{"formula": "Cs2PuBrCl5", "sg": "Cm", "xc": "HSE06+SOC", "net magnetic moment μ [Bohr magnetons per atom]": 0.40}
{"formula": "Cu3Au-type Mn3Pt", "case": "+1.2% uniaxial strain parallel to [110]", "xc": "DFT-r2SCAN", "net magnetic moment μ [Bohr magnetons per atom]": 3.09}
{"formula": "Cd2MnI5Cl", "sg": "Cm, no. 8", "case": "+3% uniaxial strain parallel to [100]", "xc": "LDA+U", "net magnetic moment μ [Bohr magnetons per atom]": 0.56}
{"formula": "BaRuFeO6", "sg": "P312", "xc": "DFT (LDA)", "remark": "doubtful", "net magnetic moment μ [Bohr magnetons per atom]": 0.03}
{"formula": "TaNi2Cu", "sg": "I4/mmm", "case": "on the lattice of HfNi2Cu", "xc": "r2SCAN-L", "net magnetic moment μ [Bohr magnetons per atom]": 0.00}
{"formula": "AgMnO2", "sg": "C2/m", "case": "-2% biaxial strain in the (100) plane", "xc": "mBEEF", "remark": "not the ground state", "net magnetic moment μ [Bohr magnetons per atom]": 1.00}
{"formula": "VRuIrGa", "sg": "F-43m, no. 216", "case": "external pressure of 4.5 GPa", "xc": "v2-sregTM", "net magnetic moment μ [Bohr magnetons per atom]": 0.25}
{"formula": "CrMnCoSi", "sg": "F-43m, no. 216", "xc": "r2SCAN-L", "remark": "doubtful", "net magnetic moment μ [Bohr magnetons per atom]": 0.50}
{"formula": "RuTiAl", "sg": "I4mm, no. 107", "xc": "AM05", "net magnetic moment μ [Bohr magnetons per atom]": 0.20}
{"formula": "CrTiSi3C5", "sg": "P3m1, no. 156", "case": "+0.5% equibiaxial strain in (0001)", "xc": "DFT-PBEsol", "net magnetic moment μ [Bohr magnetons per atom]": 0.20}
{"formula": "Fe3PdP", "sg": "Pm-3m, no. 221", "xc": "DFT-PBEsol", "net magnetic moment μ [Bohr magnetons per atom]": 1.44}
{"formula": "PtMnS4", "sg": "P2/m, no. 10", "xc": "HSE12s", "remark": "not the ground state", "net magnetic moment μ [Bohr magnetons per atom]": 0.50}
{"formula": "LaNiO4", "sg": "P-1", "case": "+2% uniaxial strain along [001]", "xc": "DFT-HSE06", "net magnetic moment μ [Bohr magnetons per atom]": 0.17}
{"formula": "FeCo3Al2", "sg": "P4/mmm, no. 123", "xc": "PBEsol+SOC", "net magnetic moment μ [Bohr magnetons per atom]": 0.85}
{"formula": "Ruddlesden-Popper Sr3Fe2O6", "xc": "PBEsol+U", "remark": "not the ground state", "net magnetic moment μ [Bohr magnetons per atom]": 0.91}
{"formula": "MnAg3S4", "sg": "I-42m, no. 121", "xc": "DFT-HSE06", "net magnetic moment μ [Bohr magnetons per atom]": 0.25}
{"formula": "Nb2MoIn9", "sg": "Fmmm, no. 69", "xc": "WC", "net magnetic moment μ [Bohr magnetons per atom]": 0.05}
{"formula": "MnRh2Ga", "sg": "Fm-3m", "case": "-1.5% uniaxial strain along [001]", "xc": "DFT-HSE06", "net magnetic moment μ [Bohr magnetons per atom]": 1.19}
{"formula": "MnFe2In", "sg": "Fm-3m", "xc": "DFT (LDA)", "remark": "not the ground state", "net magnetic moment μ [Bohr magnetons per atom]": 0.52}
{"formula": "CoAuCu", "sg": "P3m1, no. 156", "case": "+3% equibiaxial strain in (11-20)", "xc": "PBEsol+SOC", "net magnetic moment μ [Bohr magnetons per atom]": 0.58}
{"formula": "Ca2MnO3", "sg": "P-3m1", "xc": "PBEsol+SOC", "net magnetic moment μ [Bohr magnetons per atom]": 0.83}
{"formula": "Na2MnSnCl6", "sg": "R3", "case": "on the lattice of Na2MnSnBr6", "xc": "PBEsol+SOC", "net magnetic moment μ [Bohr magnetons per atom]": 0.50}
{"formula": "Zr4VCr3Ge4", "sg": "C2/m, no. 12", "xc": "DFT-PBEsol", "remark": "doubtful", "net magnetic moment μ [Bohr magnetons per atom]": 0.04}
{"formula": "VAu2", "sg": "Cmcm, no. 63", "xc": "WC", "net magnetic moment μ [Bohr magnetons per atom]": 0.00}